## LaPaO$_{4}$ (P4/mmm)
DFT (r2SCAN) results
electronic permittivity: 5.16
lowest optical vibration at Γ: 115 cm⁻¹
highest vibration at Γ, with the longitudinal shift: 612 cm⁻¹
mean frequency of the polar vibrations: 201 cm⁻¹

## L12 NaPb$_{3}$
PET-OMAD, Reuss's bound at 300 K (on a structure that the potential relaxed and DFT didn't) results
Reuss bulk modulus at 300 K by a learned potential: 29 GPa

## RbHTe (P$\bar{3}$m1)
DFT (r2SCAN) results
bulk modulus: 10 GPa

## LiCaFeAs$_{2}$ (Cmc2$_{1}$)
DFT (r2SCAN) results
density: 4.20 g/cm³
cohesive energy: 3.60 eV/atom